Computed values

compound  space group  system  functional  result
hexagonal TiCoSi  #189  germanium substituting for silicon (next to 6 Co and 3 Ti), 11.1% Ge  PBE+rVV10L  density of electronic states g(E) within roughly 0.4 eV on either side of the Fermi level 0.737 states/eV per atom
2H-WTe2  #194  ultrathin sheet, 3 layers  rVV10  VBM depth below vacuum 4.7 eV
orthorhombic SnSiO4  #65  bismuth substituting for tin, under +2% of biaxial strain in the (001) plane ({001} on the underlying tetragonal axes), 1 in 4  DFT (PBEsol)  unit-cell edge length a 6.400 Å; lattice constant b 6.564 Å; c-axis lattice parameter 2.977 Å; mean dopant-site bond length (CN = 6) 2.171 Å; per-atom volume change ΔV/V0 1.968 %
orthorhombic ScNbB2  #31  -  DFT-LDA  density of electronic states g(E) within roughly 0.4 eV on either side of the Fermi level 0.558 states/eV per atom